DFT results

- CdBeO2 (I-42d): r2SCAN meta-GGA highest polar longitudinal frequency 857 cm-1
- BaLaBiNiO6 (P1): r²SCAN+U and HSE06 highest polar longitudinal frequency 612 cm-1
- CaCoOS (P63mc): r²SCAN and HSE06 highest polar longitudinal frequency 658 cm-1
- Cu2ZnGeTeS3 (Cm): r2SCAN meta-GGA highest polar longitudinal frequency 364 cm-1
- ZnSn2Se4 (C2): r²SCAN and r²SCAN+rVV10 highest polar longitudinal frequency 244 cm-1
- MgScGaS4 (Pnma): r2SCAN meta-GGA highest polar longitudinal frequency 433 cm-1
- talc-1A (Mg3Si4O10(OH)2): r²SCAN and r²SCAN+rVV10 highest polar longitudinal frequency 3823 cm-1
- SrCaZnAsP (Cmc21): r2SCAN meta-GGA highest polar longitudinal frequency 306 cm-1
- BaB4O7 (Pnma): r2SCAN meta-GGA highest polar longitudinal frequency 1348 cm-1
- Ba3Zr2TiO9 (P-3m1): r2SCAN meta-GGA highest polar longitudinal frequency 786 cm-1
- CsAlF4 (P-62m): r2SCAN meta-GGA highest polar longitudinal frequency 730 cm-1
- TlEr2Cu3S5 (Cmcm): r2SCAN meta-GGA highest polar longitudinal frequency 351 cm-1
- BaNiCo3O8 (R-3m): r²SCAN+U and HSE06 highest polar longitudinal frequency 707 cm-1
- CuP2O6 (C2/c): r²SCAN and HSE06 highest polar longitudinal frequency 1368 cm-1
- CoPSe (Pbca): r2SCAN meta-GGA highest polar longitudinal frequency 461 cm-1
- Mg(NO3)2·2H2O (P21/c): r²SCAN and r²SCAN+rVV10 highest polar longitudinal frequency 3693 cm-1
- CuMgInTe3 (Cm): r²SCAN and r²SCAN+rVV10 highest polar longitudinal frequency 279 cm-1
- KPrF4 (Pnma): r2SCAN meta-GGA highest polar longitudinal frequency 428 cm-1
- CoTi3Sn2(PO4)6 (P1): r²SCAN+U and HSE06 highest polar longitudinal frequency 1259 cm-1
- CaCr(CO3)2 (P-1): r²SCAN+U and HSE06 highest polar longitudinal frequency 1618 cm-1
- SrTiIrO6 (P312): r²SCAN and HSE06 highest polar longitudinal frequency 725 cm-1
- CsP4N7 (Pnma): r2SCAN meta-GGA highest polar longitudinal frequency 1373 cm-1
- As2Se3 (Pnma): r²SCAN and r²SCAN+rVV10 highest polar longitudinal frequency 281 cm-1
- Ba3CaMo2O9 (C2): r²SCAN+U and HSE06 highest polar longitudinal frequency 809 cm-1
- Mg4ZnO5 (C2/m): r2SCAN meta-GGA highest polar longitudinal frequency 693 cm-1
- Cu2InAlSe2S2 (P1): r2SCAN meta-GGA highest polar longitudinal frequency 443 cm-1
- Na2CuP4O12 (C2/c): r²SCAN and HSE06 highest polar longitudinal frequency 1323 cm-1
- marcasite-type RuAs2 (Pnnm): r2SCAN meta-GGA highest polar longitudinal frequency 311 cm-1
- Ca5MgS6 (C2/m): r2SCAN meta-GGA highest polar longitudinal frequency 362 cm-1
- Ag3InF8 (P1): PBEsol+U highest polar longitudinal frequency 495 cm-1
- AgBiSnS4 (Imma): r²SCAN and r²SCAN+rVV10 highest polar longitudinal frequency 317 cm-1
- TlBF4 (Pnma): r2SCAN meta-GGA highest polar longitudinal frequency 1152 cm-1